## the reaction chd* → cyclo[CH2CHCHCHCHCH]* + H* on Ru(0001) precovered with 1.3 hfac per nm², 1.59 nm² cell, chd: 1,3-cyclohexadiene, hfac: hexafluoroacetylacetonate
harmonic transition-state theory on optB88-vdW//rev-vdW-DF2 results
remark: the same calculation in rev-vdW-DF2 missed its lab check on clean surfaces' barriers; any barrier to entering the layer is left out; may be too fast, as any rise to the separated fragments isn't counted
base-10 logarithm of the reaction probability per incident gas molecule at 300 °C, if not blocked by the layer: 0.0

## *(CH3)3CNH2 → *CH3C(CH2)(CH3)NH2 + *H on Mo(110) predosed with bromine to 5.3 atoms nm⁻², surface cell area 1.12 nm²
harmonic transition-state theory on optB88-vdW//rev-vdW-DF2 results
remark: the same calculation in rev-vdW-DF2 missed its lab check on clean surfaces' barriers; the layer rearranges into a higher form than its reference, and a lower one may exist; any barrier to entering the layer is left out; may be too fast, as any rise to the separated fragments isn't counted
base-10 logarithm of the reaction probability per incident gas molecule at 300 °C, if not blocked by the layer: -3.3

## O2(ads) → 2 O(ads) on the Ir(111) surface with a preadsorbed Me-amd coverage of 2.5 nm⁻², 1.61 nm² cell, Me-amd: N,N'-dimethylacetamidinate
harmonic transition-state theory on rev-vdW-DF2 results
remark: this method missed its lab check on clean surfaces' barriers; any barrier to entering the layer is left out
base-10 logarithm of the reaction probability per incident gas molecule at 300 °C, if not blocked by the layer: 0.0

## reaction Rh(EtCp)(chd)* → Rh(cyclo[CH2CHCHCHCHCH])(EtCp)* + H* on Rh(111) precovered with 7.6 CO per nm², 1.57 nm² cell, chd: 1,3-cyclohexadiene
harmonic transition-state theory on r²SCAN+rVV10//rev-vdW-DF2 results
remark: the same calculation in rev-vdW-DF2 missed its lab check on clean surfaces' barriers; any barrier to entering the layer is left out; the slab's lower magnetic state isn't used; may be too fast, as any rise to the separated fragments isn't counted
base-10 logarithm of the reaction probability per incident gas molecule at 300 °C, if not blocked by the layer: 0.0